crystal; symmetry; theory; ΔE_mix vs. Pmn21 Zn2SeS and Pmn21 Cd2SeS [meV/atom]
ZnCd3Se2S2; Pm; PET-OMat-S (machine-learned potential); 17.55